Calculated properties

Q: What does r2SCAN give for a neutral missing Ru atom (VRu) in tetragonal Ru2CoAl3 in #123 (24-atom cell)?
A: The average nearest-neighbor outward relaxation at the defect site is -0.008 Å and the maximum displacement of a host atom from its unrelaxed position is 0.025 Å.

Q: What does r2SCAN give for a neutral missing Sn atom (VSn) (site 4 of 4) in monoclinic Sn4GeSi7 in #8 (36-atom cell) (remark: doubtful: a label or description may not fit the structure that was computed)?
A: The average nearest-neighbor outward relaxation at the defect site is -0.771 Å.

Task: estimate the r2SCAN result for a neutral Ti-on-Mo antisite defect (TiMo) in orthorhombic Ti4MoSi3 in #65 (32-atom cell).
Answer: average nearest-neighbor outward relaxation at the defect site 0.002 Å and maximum displacement of a host atom from its unrelaxed position 0.023 Å

Task: estimate the r2SCAN result for a neutral missing Cl atom (VCl) (site 1 of 2) in rhombohedral Li2AgBiCl6 in #146 (30-atom cell).
Answer: average nearest-neighbor outward relaxation at the defect site 0.208 Å and maximum displacement of a host atom from its unrelaxed position 0.578 Å